| Compound | Symmetry | Theory | Magnitude of the Bi quadrupole coupling constant [MHz] | Position of the highest-frequency peak in the bismuth NQR spectrum [MHz] | Electric field gradient V_zz at O [×10²¹ V/m²] | Quadrupole asymmetry parameter for oxygen | Magnitude of the O quadrupole coupling constant [MHz] | Position of the highest-frequency peak in the oxygen NQR spectrum [MHz] |
|---|---|---|---|---|---|---|---|---|
| Bi2LaO4Se | P4/mmm | r²SCAN | 191 | 31.9 | 7.82 | 0.97 | 4.84 | 1.29 |